Calculated properties

low-cristobalite SiO2(101) (single-silanol coverage: 4.9 nm⁻²), band of the Hf-O stretch of O bonded to C and Hf (mixed with the skeletal bend at O bonded to C and Hf; rock of CH3 bonded to C; the higher in wavenumber of 2 such; one mode per cell) at the reacting site after the step O-H* + Hf(OEt)4 → O-Hf(OEt)3* + EtOH, computational cell 1.6 nm² in area / rev-vdW-DF2 (remark: such values missed their lab check in r2SCAN+rVV10; the product may have lower forms) / band position (harmonic approximation) 536 cm-1
a-InGaZnO4 with 6.9 surface OH sites per nm², band of the O-H stretch of OH bonded to Ga (the lower in wavenumber of 2 such; one mode per cell) at the reacting site after the step O-GaMe2* + H2O → O-GaMe(OH)* + CH4 (earlier: GaMe3 binds at O-H and loses Me as CH4), computational cell 1.2 nm² in area / r²SCAN+rVV10 (remark: such values missed their lab check in r2SCAN+rVV10; one small patch, and a learned potential made the glass; the product may have lower forms) / band position (harmonic approximation) 3720 cm-1 / fundamental frequency in the Morse oscillator model 3530 cm-1 / harmonic frequency of the deuterated isotopologue (D replacing H) 2707 cm-1
Si(100)-(2×1):H with one H bonded to each Si of every dimer, band of the skeletal bend at C bonded to three C and Ru (the higher in wavenumber of 2 such; 2 modes per cell) at the reacting site after the step Si-H* + Ru(EtCp)(dmpd) → Si-Ru(EtCp)* + Hdmpd (dmpd = 2,4-dimethylpentadienyl), computational cell 1.2 nm² in area / r²SCAN+rVV10 (remark: the product may have lower forms) / harmonic band position averaged over modes with intensities as weights 625 cm-1 / harmonic frequency of the deuterated isotopologue (D replacing H) 553 cm-1
hydroxylated monoclinic HfO2(-111), with 2.3 terminal OH and 2.3 bridging OH per nm², band of the antisymmetric C-H stretch of CH3 bonded to S (2 modes per cell) at the reacting site after the step OH* + MeSO3H → O3SMe* + H2O, 1.3 nm² cell / r²SCAN+rVV10 (remark: such values missed their lab check in r2SCAN+rVV10; the product may have lower forms) / harmonic band position averaged over modes with intensities as weights 3163 cm-1 / fundamental frequency in the Morse oscillator model 3038 cm-1 / harmonic frequency of the deuterated isotopologue (D replacing H) 2347 cm-1
β-Si3N4(10-10) with 4.5 NH2 and 4.5 NH per nm², band of the Si-N stretch of NH bonded to Hf and Si (mixed with the Si-N stretch of NH2 bonded to Si; one mode per cell) at the reacting site after the step N-H* + HfCl4 → N-HfCl3* + HCl, 1.3 nm² cell / rev-vdW-DF2 (remark: such values missed their lab check in r2SCAN+rVV10; the product may have lower forms) / band position (harmonic approximation) 862 cm-1
zircon (ZrSiO4), P-on-Si substitution paired with a N-on-O substitution, charge 0, Cs symmetry, local vibrational mode: the highest of 2, mainly a stretch of P-N / RPBE at r²SCAN's lattice (remark: its lab check passed, but had no case like this) / harmonic wavenumber ν̃ 1167 cm-1
2H-tungsten(IV) selenide, H interstitial paired with an O-on-Se substitution, 2H polytype, at the measured lattice, charge +1, C3v symmetry, local vibrational mode: the 3rd highest of 4 / RPBE / harmonic wavenumber ν̃ 457 cm-1
alpha-aluminum(III) oxide [R-3c, rhombohedral], N-on-O substitution paired with a C-on-O substitution, charge +1, C1 symmetry, local vibrational mode: the only one, mainly a stretch of N-C / HSE06 at r²SCAN's lattice (remark: its lab check passed, but had no case like this; the ground state's spin is unsure) / harmonic wavenumber ν̃ 1280 cm-1
ZB ZnS(110) at a coverage of 1 H2S per top-layer Zn (2/3 as H2S*, 1/3 as SH* + H*), band of the S-H stretch of weakly hydrogen-bonded SH2 bonded to Zn (the lower in wavenumber of 2 such; one mode per cell) at the reacting site before the step S-H* + MoO2Cl2 → S-MoO2Cl* + HCl, computational cell 1.2 nm² in area / r²SCAN+rVV10 / band position (harmonic approximation) 2338 cm-1 / harmonic frequency of the deuterated isotopologue (D replacing H) 1682 cm-1
Ge (germanium), substitutional C impurity paired with a substitutional Bi impurity, at the measured lattice, charge -1, C3v symmetry, local vibrational mode: the highest of 2, 2-fold degenerate / RPBE (remark: the structure may be metastable in r2SCAN; may depend on the cell's size and k-points) / harmonic wavenumber ν̃ 564 cm-1